Simulation summary

lone Pt adatom on W-terminated WC(0001) with nothing else adsorbed
functional: r²SCAN+rVV10
nearest-neighbor W distance at the lowest-energy site: 2.56 Å
vertical distance above the outermost atom of the clean surface, at the minimum-energy site: 1.92 Å
Bader charge in the most favourable adsorption site: -0.77 e
adatom spin moment magnitude (Hirshfeld) at the preferred adsorption site: 0.00 μB